1. sapphire (Al2O3), Al-site Pb (Pb_Al), charge 0, spin 1/2, about C3 symmetry, nucleus: O with 3 Al at 1.84 to 1.96 Å and 1 Pb at 2.33 Å, 2.33 Å from the atom with the most spin, mean of 3 alike: r2SCAN on HSE06 geometries (remark: in a test radical the isotropic part was over 25% off the all-electron value) isotropic ¹⁷O hyperfine coupling a -24.5 MHz, axial ¹⁷O hyperfine coupling b (A∥ = a + 2b) -7.87 MHz
2. ferroelectric orthorhombic HfO2, Y-H pair (Y_Hf–H_i), charge -1, spin 1/2, about C1 symmetry, nucleus: O with 2 Hf at 2.01 to 2.04 Å and 1 Y at 2.29 Å, 2.37 Å from the atom with the most spin: DD-PBE0 on HSE06 geometries (remark: this charge is never the stable one; the electron may be partly the host's own) isotropic ¹⁷O hyperfine coupling a -13.9 MHz, axial ¹⁷O hyperfine coupling b (A∥ = a + 2b) -6.59 MHz, quadrupole coupling eQVzz/h of ¹⁷O 1.04 MHz, net spin on the atom (in its Voronoi cell) 0.040 electrons